## Ba2AuAs (space group R3m)
r²SCAN + spin-orbit coupling results
valence-band spin-splitting energy: 32 meV
VB spin-splitting coefficient α: 0.28 eV Å
spin splitting Δ_CB: 31 meV
spin-splitting parameter α of the conduction band: 0.49 eV Å